DFT results

Within r²SCAN, ScMn3Si2 (scandium manganese silicide) in P6/mmm, No. 191 is found to have a principal component of the electric field gradient at the scandium site of -0.25 ×10²¹ V/m², an EFG asymmetry parameter η at the Sc site of 0.59, an abs(CQ) for Sc of 1.35 MHz, a frequency of the uppermost Sc NQR line of 0.279 MHz, a principal component of the electric field gradient at the manganese site of -4.37 ×10²¹ V/m² and an EFG asymmetry parameter η at the Mn site of 0.71.
monoclinic potassium ytterbium tungstate was studied in r²SCAN, where its principal component of the electric field gradient at the potassium site equals 0.61 ×10²¹ V/m², its EFG asymmetry parameter η at the K site equals 0.06, its abs(CQ) for K equals 0.888 MHz, its frequency of the uppermost K NQR line equals 0.444 MHz, its principal component of the electric field gradient at the tungsten site equals 28.5 ×10²¹ V/m² and its EFG asymmetry parameter η at the W site equals 0.81.
Y2Fe5Ni3B2 (yttrium iron nickel boride) in P6mm, No. 183 was studied in r²SCAN, where its principal component of the electric field gradient at the nickel site equals 2.81 ×10²¹ V/m², its EFG asymmetry parameter η at the Ni site equals 0.01, its abs(CQ) for Ni equals 11.0 MHz, its frequency of the uppermost Ni NQR line equals 5.51 MHz, its principal component of the electric field gradient at the boron site equals -0.27 ×10²¹ V/m² and its EFG asymmetry parameter η at the B site equals 0.00.
intermetallic Mg2HfZrRh4 in P4/mmm, No. 123 was studied in r²SCAN, where its principal component of the electric field gradient at the hafnium site equals -0.62 ×10²¹ V/m², its EFG asymmetry parameter η at the Hf site equals 0.00, its abs(CQ) for Hf equals 50.9 MHz, its frequency of the uppermost Hf NQR line equals 10.9 MHz, its principal component of the electric field gradient at the rhodium site equals -0.39 ×10²¹ V/m² and its EFG asymmetry parameter η at the Rh site equals 0.51.